Simulation summary

| Compound | Space group | Method | Remark | ΔH_mix relative to NaI (Fm-3m) and CsI (Fm-3m) [meV per atom] |
|---|---|---|---|---|
| CsNa3I4 | Pm-3m, #221 | DFT (PBEsol) | doubtful: the cell and its end members may not have kept one structure | 108.4 |